Calculated properties

1. Mo(C2H5)F(a) → Mo(C2H5)(a) + F(a) on the Mo(110) facet: optB88-vdW//rev-vdW-DF2 (remark: the same calculation in rev-vdW-DF2 missed its lab check) activation barrier from the adsorbed reactant 0.68 eV
2. Ru(C2H4)F4(ads) → RuF4(ads) + C2H4(ads) on Ru(0001): RPBE//rev-vdW-DF2 activation barrier from the adsorbed reactant 0.92 eV